Computed values

Calculations on gaseous TeCl(SMe) with PBE0-D3(BJ) yield a distance from the central Te to the ligand Cl atom of 2.358 Å, a distance from the central Te to the ligand S atom of 2.326 Å, an IAO charge on the central Te of 0.43 e and a QTAIM charge on the central Te of 0.70 e.

Calculations on gaseous TeClBr with PBE0-D3(BJ) yield a distance from the central Te to the ligand Cl atom of 2.322 Å, a distance from the central Te to the ligand Br atom of 2.470 Å, an IAO charge on the central Te of 0.51 e and a QTAIM charge on the central Te of 0.78 e.

Calculations on gaseous TeCl(OMe)⁺ (doublet, cation of: chloro(methoxo)tellurium) with ωB97X-D3(BJ) yield a r(Te-Cl) of 2.241 Å, a r(Te-O) of 1.862 Å and an angle Cl-Te-O of 102 deg.

Calculations on gaseous TeCl(OMe) (name: chloro(methoxo)tellurium) with ωB97X-D3(BJ) yield a r(Te-Cl) of 2.325 Å, a r(Te-O) of 1.927 Å and an angle Cl-Te-O of 98 deg.

With PBE0-D3(BJ), we obtain for gaseous TeCl(OSiMe3) a distance from the central Te to the ligand Cl atom of 2.334 Å, a distance from the central Te to the ligand O atom of 1.927 Å, an IAO charge on the central Te of 0.73 e and a QTAIM charge on the central Te of 1.02 e.

Calculations on gaseous TeClI with PBE0-D3(BJ) yield a distance from the central Te to the ligand Cl atom of 2.329 Å, a distance from the central Te to the ligand I atom of 2.670 Å, an IAO charge on the central Te of 0.40 e and a QTAIM charge on the central Te of 0.63 e.